{"compound": "triclinic Hg3WO6", "space_group": "P-1", "method": "r2SCAN+rVV10", "magnetization M [μ_B/atom]": 0.0}